formula; system; theory; remark; result
clean Cu(111); "reaction Ru(tmm)(CO)3 → Ru(tmm)(CO)2* + CO* (Ru(tmm)(CO)3 = tricarbonyl(trimethylenemethane)ruthenium) at a full inhibitor layer of (dimethylamino)dimethyl(octyl)silane (bound by SiMe2(nOct)(NMe2) → SiC12H28N* + ½ H2; 1.3 per nm²), lateral cell area: 1.48 nm²"; optB88-vdW//r²SCAN+rVV10; "not checked against measurements; the inhibitors move aside, over an unknown barrier"; reaction energy (from the separated reactants to the adsorbed products) -0.61 eV
amorphous HfO2 with 6.7 OH per nm²; "reaction O-H* + Y(MeCp)3 → O-Y(MeCp)2* + MeCpH (Y(MeCp)3 = tris(methylcyclopentadienyl)yttrium) at a full inhibitor layer of (dimethylamino)trimethylsilane (bound by SiMe3(NMe2) + H* → SiC3H9* + C2H7N; 2.5 per nm²), 1.19 nm² cell"; ωB97M-V//r²SCAN+rVV10; "not checked against measurements; a surface atom is drawn up, over an unknown barrier; one patch of a glass that a learned potential made"; "reaction energy (from the separated reactants to the adsorbed products) 0.87 eV; reaction energy (from the separated reactants to the separated products) 1.56 eV"
bare Mo(110); "reaction [C7H5O2]* + MoO2Cl2 → Cl* + [C7H5O2]MoO2Cl* at a full inhibitor layer of benzoic acid (bound by PhCOOH → C7H5O2* + ½ H2; 2.0 per nm²), 1.54 nm² cell"; optB88-vdW//r²SCAN+rVV10; not checked against measurements; reaction energy (from the separated reactants to the adsorbed products) -1.04 eV
clean Ru(0001); "reaction Ni(dmap)2 → C10H23N2NiO2* + H* (by C-H scission; Ni(dmap)2 = bis(1-dimethylamino-2-propoxo)nickel), lateral cell area: 1.57 nm²"; r²SCAN+rVV10; not checked against measurements; reaction energy (from the separated reactants to the adsorbed products, with the surface annealed) -4.14 eV
TiN(100) (clean surface); "reaction MoCl5 → MoCl4* + Cl* at a full inhibitor layer of methanesulfonic acid (bound by MeSO3H → CH3SO3* + ½ H2; 5.6 per nm²), less one molecule per cell,, lateral cell area: 1.78 nm²"; r²SCAN+rVV10; not checked against measurements; reaction energy (from the separated reactants to the adsorbed products) -1.89 eV
model of the native oxide film on cobalt, wurtzite CoO(0001) with bridging OH at a surface density of 5.7 nm⁻²; reaction O-H* + Si(nPr)(OMe)3 → O-Si(nPr)(OMe)2* + MeOH (Si(nPr)(OMe)3 = trimethoxy(propyl)silane), lateral cell area: 1.40 nm²; rev-vdW-DF2//r²SCAN+rVV10; "not checked against measurements; this method nearly closes the oxide's gap"; "reaction energy (from the separated reactants to the adsorbed products) -1.20 eV; reaction energy (from the separated reactants to the separated products) -0.63 eV; desorption energy of the gaseous product 0.57 eV"
4H-SiC(0001), with one OH on each top Si atom; reaction O-H* + Ru(PhEt)(Et-chd) → O-Ru(Et-chd)(PhEt·H)* (Ru(PhEt)(Et-chd) = (1-ethyl-1,4-cyclohexadiene)(ethylbenzene)ruthenium), 0.98 nm² cell; rev-vdW-DF2//r²SCAN+rVV10; "not checked against measurements; on the hexagonally stacked one of this polytype's two terraces"; reaction energy (from the separated reactants to the adsorbed products) 0.91 eV
clean Ir(111); reaction RuCp2 → Ru(C5H5)* + C5H5* (RuCp2 = bis(cyclopentadienyl)ruthenium), lateral cell area: 1.02 nm²; optB88-vdW//r²SCAN+rVV10; not checked against measurements; reaction energy (from the separated reactants to the adsorbed products) -2.58 eV
clean Pt(111); "reaction C6H17N2Si* → CH2* + C5H15N2Si* at a full inhibitor layer of bis(dimethylamino)dimethylsilane (bound by SiMe2(NMe2)2 → SiC6H17N2* + ½ H2; 1.2 per nm²), lateral cell area: 1.67 nm²"; RPBE//r²SCAN+rVV10; "r2SCAN+rVV10 missed its lab check on layers' densities and losses; the products may lie far above their lowest places"; reaction energy (to the adsorbed products) 0.10 eV
clean W(110); "reaction MoCl5 → MoCl4* + Cl* at a full inhibitor layer of (3-aminopropyl)triethoxysilane (bound by APTES → SiC7H18NO2* + C2H5O*; 1.3 per nm²), lateral cell area: 1.48 nm²"; optB88-vdW//r²SCAN+rVV10; "not checked against measurements; other bonds change too; the reference layer relaxed to a lower form"; reaction energy (from the separated reactants to the adsorbed products) -4.29 eV
amorphous InGaZnO4 film surface with an areal OH density of 6.9/nm²; reaction O-H* + Hf(MeCp)2Me(OMe) → O-Hf(MeCp)2(OMe)* + CH4 (Hf(MeCp)2Me(OMe) = methoxo(methyl)bis(methylcyclopentadienyl)hafnium), lateral cell area: 1.16 nm²; r²SCAN+rVV10; "not checked against measurements; one patch of a glass that a learned potential made; the slab has a lower form"; "reaction energy (from the separated reactants to the adsorbed products) -2.59 eV; reaction energy (from the separated reactants to the separated products) -2.48 eV; desorption energy of the gaseous product 0.11 eV"
α-cristobalite SiO2(101) with 4.9 Si-H per nm²; reaction Si-H* + RuCp2 → Si-Ru(C5H5)* + CpH (RuCp2 = bis(cyclopentadienyl)ruthenium), 1.63 nm² cell; ωB97M-V//r²SCAN+rVV10; not checked against measurements; "reaction energy (from the separated reactants to the adsorbed products) 1.98 eV; reaction energy (from the separated reactants to the separated products) 2.34 eV; desorption energy of the gaseous product 0.36 eV"